According to r²SCAN on HSE06 geometries, Be on Si's site next to Ti on Si's site in 4H-SiC in P63mc (4H polytype, charge 0, spin 1, on the hexagonal site of Si and the quasi-cubic site of Si, about Cs symmetry, nucleus: Ti with 4 C at 1.99 to 2.06 Å, part of the defect, 4.33 Å from the atom with the most spin) has a local spin population from Voronoi analysis of 0.098 electrons.

At the PBEsol on HSE06 geometries level, the complex formed by an indium-for-hafnium substitution and a titanium-for-hafnium substitution in monoclinic HfO2 in P21/c (charge 0, spin 1/2, about C1 symmetry, nucleus: Hf with 7 O at 2.04 to 2.21 Å, 2.21 Å from the atom with the most spin) (remark: a lower, rearranged state exists) shows a local spin population from Voronoi analysis of -0.010 electrons.

According to PBEsol on HSE06 geometries, the complex formed by a substitutional tin impurity and interstitial cobalt in c-Si (charge +1, spin 1, about C2v symmetry, nucleus: Si with 4 Si at 2.35 to 2.39 Å and 1 Co at 2.40 Å, 2.4 Å from the atom with the most spin, mean of 2 alike) has a local spin population from Voronoi analysis of 0.051 electrons.